crystal  space group  functional  result
MgIrO4  P21/c  HSE06  ion-clamped dielectric constant 11.8; refractive index (RI) 3.43; birefringence magnitude 1.389; reflectance in the transparent region below the gap 0.301; αel 12.1 Å³ per formula unit
Sr2P6O17  P2_1  r2SCAN  frequency of the strongest IR mode 931 cm-1; integrated IR intensity (strongest peak) 1436 km/mol; IR intensity summed over all modes 17534 km/mol; maximum polar LO phonon wavenumber 1385 cm-1
Al4CaBaO8  Imm2  r2SCAN  second-order elastic constant C44 58.2 GPa; second-order elastic constant C55 55.3 GPa; second-order elastic constant C66 42.7 GPa
Al4As2O9  Pbam  r2SCAN  Frohlich constant for electrons 2.13; polaron binding energy for electrons 189 meV; e⁻ polaron eff. mass 1.2 m_e; Fröhlich coupling constant α for holes 5.14; average energy of the polar longitudinal-optic modes 86 meV